Computed values

Within PBEsol, Au4Cu5Zn (C2/m) is found to have a cell volume per atom of 13.9 Å^3/atom.
Within LDA, KF (Pm-3m) is found to have a calculated energy band gap of 6.13 eV. As measured, KF (phase not stated) has a band gap of 10.8 eV (single crystal, direct).
The (010) face of I$_5$Na$_4$Tl (Immm, No. 71) (6.6-Å-thick slab) was studied in HISS+SOC, where its CBM depth below vacuum equals 2.22 eV.
$\mathrm{Vac_{Zn}}^{0}$ (site 3 of 3) in AlAu$_3$Ca$_2$Zn$_4$ (P$\bar{4}$m2, No. 115) (30-atom host supercell) was studied in r2SCAN+SOC, where its density of states within about 0.4 eV of the Fermi energy equals 0.395 states/eV per atom.
Within r2SCAN+rVV10, $\mathrm{Mn_{Ni}}$ in epsilon-NNi$_3$ (substituted fraction x = 1/18) is found to have a density of states within about 0.4 eV of the Fermi energy of 0.629 states/eV per atom, a spin polarization near E$_F$ of -5.46 %, a net spin magnetization integrated over the cell of 3.569 μB and a largest local magnetic moment (spin contribution) of 3.066 μB.
Within HSE06, a slab cut parallel to the (110) plane of MnNbRuTi (roughly 9 Å in thickness, outermost Mn sites occupied by Re) is found to have a density of states within about 0.2 eV of the Fermi energy of 0.391 states/eV per atom.
Ga2O3 (R3m) was studied in DD-RSH-CAM, where its calculated largest energy gap near the Fermi level equals 4.936 eV and its calculated E$_{gap}$ (HOMO-LUMO) equals 4.936 eV. In the lab, Ga2O3 (β, C2/m) shows a band gap of 4.8 eV (298 K).
A neutral Zn-on-Hg antisite in Hg2Zn3S4Se (I-4m2) (30-atom cell, from the pure elements) was studied in PET-OMat-S (machine-learned potential), where its ΔE$_f$ equals -1.34 eV.
$\mathrm{Pd_{Si}}$ in tetragonal S$_2$Si (substituted fraction x = 1/8) was studied in PBEsol+DMFT, where its largest lasting magnetic moment of any d shell in the paramagnetic regime equals 0.206 μB and its instantaneous d-shell moment (maximum over sites) equals 0.918 μB.
The (101) face of NbRu$_5$Ta$_2$Ti$_2$ (P4/mmm, No. 123) (12.0-Å-thick slab) was studied in HSE06 (remark: doubtful: it includes the strain energy of another functional's geometry), where its γ$_{surf}$ equals 2.97 J/m^2.
La2Pt8Cu2AlGa3 (Pm) was studied in r2SCAN, where its cell volume per atom equals 17.4 Å^3/atom.
The (100) face of AuNi$_2$Zn (Pmmn, No. 59) (10.6-Å-thick slab) was studied in HSE06, where its calculated energy band gap equals 0.00 eV.
Within TASK, the (001) face of Cd$_2$Hg (I4/mmm, No. 139) (4.3-Å-thick slab) (remark: doubtful) is found to have a work function φ of 4.20 eV.
Within rVV10, a nanosheet of S$_2$Se$_2$SnW (Cm, No. 8) (1L) is found to have a cleavage energy of 0.42 J/m^2.
The (010) face of IrRhW (P2$_1$/m, No. 11) (4.3-Å-thick slab) was studied in HISS (remark: doubtful: it includes the strain energy of another functional's geometry), where its γ$_{surf}$ equals 2.80 J/m^2.
Within HSE06, $\mathrm{Ni_{Cu}}$ (site 1 of 3) in Cu$_3$Ga$_3$Se$_2$Te$_4$ (C2, No. 5) (substituted fraction x = 1/6) is found to have a calculated largest energy gap near the Fermi level of 1.141 eV, a calculated E$_{gap}$ (HOMO-LUMO) of 1.141 eV, a net spin magnetization integrated over the cell of 1 μB and a largest local magnetic moment (spin contribution) of 0.946 μB.